Calculated properties

MgAl2P2S (P63mc)
functional: DFT-HSE06
average volume per atom: 21 A^3/atom

LaPrFeN2 (Pnma, no. 62)
functional: DFT-r2SCAN
remark: 4f moments left out
magnetic moment per atom: 0.5 Bohr magnetons per atom

PtCdBi (F-43m, no. 216)
functional: r2SCAN+rVV10
K_0: 102 GPa

alpha-WO3 (P4/nmm, no. 129)
functional: r2SCAN+rVV10
shear modulus: 100 GPa
elastic modulus (E): 253 GPa

Hg6Cd (R-3, no. 148)
functional: DFT-r2SCAN
shear modulus: 5 GPa
elastic modulus (E): 14 GPa

NaCa2GdFe4Ti8O24 (Pm, no. 6)
functional: r2SCAN+U
calculated electronic band gap: 1.8 eV

GdMnNi2Sb2 (I-42d, no. 122)
functional: DFT-r2SCAN
formation energy: -0.6 eV/atom

Tl2Zn3Se4 (Pmc21, no. 26)
functional: DFT-r2SCAN
K_0: 36 GPa